Calculated properties

crystal, symmetry, case, method, remark, formation energy in the 0 charge state with the Fermi level at the valence band maximum [eV]
Janus SnSeS, P3m1, "S-on-Sn antisite defect, optimal growth conditions for forming the defect", r²SCAN+rVV10 with HSE06 band edges, further charges may be stable, 1.52